Computed values

Compound & Space group & System & Method & Remark & Log10 of the permeability in atoms/(m s) (100 °C) & Log10 of the permeability in atoms/(m s) (400 °C) & Log10 of the permeability in atoms/(m s) (800 °C) \\
\hline
cubic tungsten mononitride & Pm-3m & migration of the Cl interstitial, at rest Cl takes a site of N and pushes that atom out, under 1 bar of Cl2, as if the solution stayed dilute and no compound formed & r2SCAN + harmonic transition-state theory & not checked against measurements; the lowest interstitial has a host atom off its site, which may take a high barrier to reach; in the undisturbed crystal it would dissolve less, bind to vacancies much more strongly and perhaps move faster; one saddle of the network is mostly a move of host atoms, with an assumed prefactor; a lower path may have been missed & -101.4 & -48.7 & -24.3 \\
hexagonal AlTa2C & P63/mmc & migration of the N interstitial, in the fastest direction, within the (001) plane, under 1 bar each of NH3 and H2, as if the solution stayed dilute and no compound formed & r2SCAN+rVV10 + harmonic transition-state theory on rescaled r2SCAN geometries and vibrations & not checked against measurements; one saddle of the network is mostly a move of host atoms, with an assumed prefactor; beyond the dilute limit, so only a formal value & 0.2 & 10.6 & 15.6 \\